Calculated properties

Compound  Space group  System  Method  Result
RhNb  P4/mmm  strained +1.2% in shear between [100] and [001]  DFT-HSE06  lowest optical phonon at the zone centre (negative if imaginary) 157.0 cm⁻¹
Ga5InP5Sb  P3m1  -1.2% equibiaxial strain in (0001)  DFT-r2SCAN  lowest optical phonon at the zone centre (negative if imaginary) 36.87 cm⁻¹
Ga2MoVTa2  P-4m2  cell parameters taken from Hf2VMoGa2  DFT-r2SCAN  lowest optical phonon at the zone centre (negative if imaginary) 44.48 cm⁻¹
Mg2CdZn2Te5  Imm2  -  PET-OMat-S (machine-learned potential)  lowest optical phonon at the zone centre (negative if imaginary) 31.74 cm⁻¹; mean lattice thermal conductivity at 300 K 5.345 W/(m K); mean lattice thermal conductivity at 300 K with a single isotope of each element 5.476 W/(m K)
CuMgF4  P2_1/c  cell parameters taken from MgAgF4  DFT-HSE06  lowest optical phonon at the zone centre (negative if imaginary) 93.99 cm⁻¹
rubidium hafnium chloride  P-3m1  -  DFT-r2SCAN  lowest optical phonon at the zone centre (negative if imaginary) 32.31 cm⁻¹; mean electronic relative permittivity 2.828; long-wavelength refractive index (mean over directions) 1.681; birefringence (extraordinary less ordinary index) -0.021
NbBTe  R-3m  -  r²SCAN+D3(BJ)  lowest optical phonon at the zone centre (negative if imaginary) 80.03 cm⁻¹
ordered RbBr0.2I0.8  I4/mmm  -  PET-MAD-S 1.6 (machine-learned potential)  lowest optical phonon at the zone centre (negative if imaginary) 17.65 cm⁻¹
NaLiCdO2  P3m1  +1.5% biaxial strain in the (11-20) plane  r²SCAN+D4  lowest optical phonon at the zone centre (negative if imaginary) 118.1 cm⁻¹; mean electronic relative permittivity 3.880; long-wavelength refractive index (mean over directions) 1.970
Cd3MgSTe3  Amm2  cell parameters taken from MgZn3STe3  DFT-PBEsol  lowest optical phonon at the zone centre (negative if imaginary) -36.27 cm⁻¹
Bi2Sr2O7  Imma  uniaxial [001] strain of -2.4%, laterally clamped  DFT-PBEsol  lowest optical phonon at the zone centre (negative if imaginary) 39.57 cm⁻¹
PbCl2  P21/m  -  DFT-r2SCAN  lowest optical phonon at the zone centre (negative if imaginary) 39.33 cm⁻¹
ordered Si0.4375Ge0.5625  P3m1  +2.4% [0001] uniaxial strain  PET-OMat-S (machine-learned potential)  lowest optical phonon at the zone centre (negative if imaginary) 38.06 cm⁻¹
CO2  R-3c  at 1 GPa  rVV10  lowest optical phonon at the zone centre (negative if imaginary) 38.25 cm⁻¹
sodium bismuth fluoride  I4_1/amd  cell parameters taken from AgBiF4  DFT-r2SCAN  lowest optical phonon at the zone centre (negative if imaginary) -51.47 cm⁻¹; mean electronic relative permittivity 2.634; long-wavelength refractive index (mean over directions) 1.623; birefringence (extraordinary less ordinary index) 0.070
B2NSb  I-42d  -  DFT-r2SCAN  lowest optical phonon at the zone centre (negative if imaginary) 192.1 cm⁻¹; mean lattice thermal conductivity at 300 K 22.10 W/(m K); lattice thermal conductivity across the c axis at 300 K 22.31 W/(m K); mean lattice thermal conductivity at 300 K with a single isotope of each element 22.66 W/(m K)
La4S2TeSeH4  C2/m  -0.75% equibiaxial strain in (010)  DFT-PBEsol  lowest optical phonon at the zone centre (negative if imaginary) 83.79 cm⁻¹; mean electronic relative permittivity 8.641; long-wavelength refractive index (mean over directions) 2.939
Zn2Li2CaBa  P-3m1  -  DFT-PBEsol  lowest optical phonon at the zone centre (negative if imaginary) 55.00 cm⁻¹
Rh3Ga2Al  P4/mmm  on the lattice of Co3Ga2Al  BEEF-vdW  lowest optical phonon at the zone centre (negative if imaginary) 128.5 cm⁻¹
TiAgAl  P63/mmc  on the lattice of TiPdAl  DFT-HSE06  lowest optical phonon at the zone centre (negative if imaginary) 75.49 cm⁻¹
TcAgF6  R-3  -  WC  lowest optical phonon at the zone centre (negative if imaginary) 94.15 cm⁻¹
TlCaCsF4  I4mm  -  PET-MAD-S 1.6 (machine-learned potential)  lowest optical phonon at the zone centre (negative if imaginary) -58.31 cm⁻¹
Ga2Au2ScBa  P-3m1  -  PET-OMAD-S (machine-learned potential)  lowest optical phonon at the zone centre (negative if imaginary) 59.02 cm⁻¹
ordered In0.25Al0.75Sb  P3m1  +3% equibiaxial strain in (11-20)  DFT-r2SCAN  lowest optical phonon at the zone centre (negative if imaginary) 35.95 cm⁻¹